Calculated properties

With DFT (PBEsol), we obtain for OsSn2 in #140 (-3% uniaxial strain parallel to [100]) a volume of 19.2 Å3/atom.
With r²SCAN+D3(BJ), we obtain for C18H12N6NiS4 in #2 (pressure: 1 GPa) (remark: without LO-TO splitting) a maximum zone-center phonon frequency (no LO-TO splitting) of 3402 cm^-1.
Calculations on CoNi5Al2 in #139 with HSE06 hybrid DFT yield a density of electronic states g(E) within roughly 0.2 eV on either side of the Fermi level of 0.280 states/eV per atom, a spin polarisation near the Fermi level of 1.86 % and a maximum local spin moment of 2.004 Bohr magnetons.
With SevenNet-l3i5 (machine-learned potential), we obtain for ordered Fe3Sn0.5Si0.5 in #166 a volume of 12.5 Å3/atom.
Calculations on γ-TiAl ([110], [001] shear strain component = +3%) with HSE03 yield a calculated electronic band gap of 0.00 eV. In the lab, unstrained TiAl (phase not stated) shows a band gap of 0 eV (metallic, no gap).
With DFT (PBEsol), we obtain for ordered Ba0.5Sr0.5PbS2 in #10 an incompressibility of 55 GPa.
With PBEsol+SOC, we obtain for BaLaRu2O6 in P4/mmm a density of electronic states g(E) within roughly 0.2 eV on either side of the Fermi level of 0.642 states/eV per atom, a maximum local spin moment of 0.862 Bohr magnetons and a magnitude of the largest atomic orbital magnetic moment of 0.007 Bohr magnetons.
Calculations on Sc4PSeS2 in #10 (-1% isotropic strain within the (100) plane) with PET-OMat-S (machine-learned potential) yield an energy relative to the unstrained structure of 1.714 meV atom⁻¹ and a half-trace of the in-plane stress tensor (compression negative) of -1.454 GPa.
Calculations on ZrSnSe2S2 in #81 (pressure: 1.5 GPa) with rSCAN yield a calculated minimum direct band gap of 1.330 eV.
With HSE06 hybrid DFT, we obtain for Ag2AsOF5 in Imm2 (-1% biaxial strain in the (001) plane) a volume of 17.8 Å3/atom.
With HSE06 hybrid DFT, we obtain for SiGeC2 in P3m1 (at 2 GPa) a calculated minimum direct band gap of 4.292 eV and a directional harmonic mean hole mass ⟨1/m_h*⟩⁻¹ of 0.553 m₀.
Calculations on hexagonal ZrO in P-62m with SCAN (remark: doubtful: it includes the strain energy of another functional's geometry) yield an E_f of -2.99 eV per atom.
With DFT (PBEsol), we obtain for Sr2BiI in #74 an incompressibility of 26 GPa.
With MACE-MPA-0 (machine-learned potential), we obtain for Fe4Ni5 in I4/mmm (remark: without LO-TO splitting) a maximum zone-center phonon frequency (no LO-TO splitting) of 253 cm^-1.
Calculations on PbHg5S4Se2 in #156 with HSE06 hybrid DFT yield a calculated minimum direct band gap of 0.305 eV.
Calculations on LaNiRhSn2 in #129 (-3% isotropic strain within the (001) plane) with r2SCAN meta-GGA yield a volume of 20.3 Å3/atom.